With HSE06 on r2SCAN geometries, we obtain for an H atom (neighbours Zn at 1.64 Å (which has 3 O), Zn at 1.68 Å (2 O), Zn at 2.14 Å (4 O); nearest O at 2.50 and 2.55 Å) at an O vacancy holding one H (charge -1; as H on metal; the missing O was bonded to 1 In and 3 Zn; nearest metals Zn at 1.5 Å, Zn at 1.8 Å, In at 2.0 Å, Zn at 2.5 Å and Zn at 3.1 Å) in indium zinc oxide (amorphous, 1 In per 3 Zn) (remark: such values missed their lab check, which had only other elements; a learned potential made the glass; it may ionize in a larger cell; metals trap two of the electrons, and in HSE06 such forms are almost never as stable as charge +1) a NQCC C_Q for ²H of 0.059 MHz and a quadrupole asymmetry parameter η of 0.81.

With ωB97M-V without VV10//ωB97X-D3(BJ), we obtain for gaseous CoCl2(OMe2) (name: dichloro(dimethyl ether)cobalt) a dipole moment μ of 5.85 D.

Calculations on the reaction Ti(CH3CH(CH3)O)4* → Ti(CH3CH(CH3)O)3* + CH3CH(CH3)O* on N/Ti-terminated TiN(100) with harmonic transition-state theory on RPBE//rev-vdW-DF2 yield a base-10 logarithm of the forward reaction rate constant in s⁻¹ at 200 °C of 0.2, a base-10 logarithm of the forward reaction rate constant in s⁻¹ at 300 °C of 2.6, a base-10 logarithm of the forward reaction rate constant in s⁻¹ at 400 °C of 4.2, a log10(k_rev/s⁻¹) at 300 °C, per site at unit coverages of 0.8 and a log10 of the reactive sticking probability at 300 °C of -18.1.

With RPBE, we obtain for a single Pd adatom on one layer of pseudomorphic Pd on Ru(0001) (remark: not checked against measurements; the added element's arrangement is assumed) an Ea for hopping along the fast-diffusion direction of 0.074 eV.

Calculations on a Zn atom (bonded to 4 O at 1.92 to 2.03 Å) in InGaZnO₄ in the amorphous phase (quenched sample no. 5, free of defects) with r2SCAN with semicore states (remark: such values missed their lab check; a learned potential made the glass) yield a nuclear quadrupole coupling constant C_Q of ⁶⁷Zn of 14.2 MHz.

With HSE06 on r2SCAN geometries, we obtain for In-substituted 4H-SiC (P63mc, 6.25% of C atoms replaced, dopant density 3.0×10²¹ cm⁻³) (periodic supercell, dopant charge state q = 0, h site next to 4 Si, undoped r2SCAN cell parameters, site point group 3m, SOC not included) (remark: not checked against measurements; another form is close in energy, and other methods may prefer it) a computed mean energy of the minority-spin In p level in the gap (above the valence band edge) of 2.00 eV, a computed bottom of the minority-spin In p level in the gap (above the valence band edge) of 1.91 eV, a computed top of the minority-spin In p level in the gap (above the valence band edge) of 2.08 eV, a filling of the minority-spin In p level in the gap of 100 % and a share on In of the minority-spin In p level in the gap of 34 %.

Calculations on RhCl(CO) adsorbed on Rh(111) with a precoverage of 6.0 CO nm⁻² (surface cell area 1.01 nm²) with r2SCAN+rVV10//rev-vdW-DF2 (remark: the same calculation in rev-vdW-DF2 missed its lab check on clean surfaces; the slab's lower magnetic state isn't used) yield a ΔE_form, energy zero set by solid Rh and CH₄, H₂O, HCl and H₂ gases of 0.68 eV and an adsorption energy relative to that on the clean surface (positive = destabilized) of 0.31 eV.

With HSE06, we obtain for a F substitutional on O in alpha-quartz SiO₂ (remark: this method missed its lab check) a max. stable charge state q of 1 e and a lowest charge state that is stable of -1 e.